When a free-standing (112) slab, 0.68 nm thick, of tetragonal niobium arsenide (space group I4<sub>1</sub>md) (thickness: 6 atomic layers, termination: asymmetric (Nb on top), adsorbate: F (ordered, top side only), coverage: 3.2 atoms/nm²) is calculated with r2SCAN (remark: not checked against measurements; magnetic here, unlike the bulk, perhaps spuriously), the E<sub>ads</sub> per F atom (vs. ½ F<sub>2</sub>, negative = exothermic, ZPE excluded) is -4.85 eV.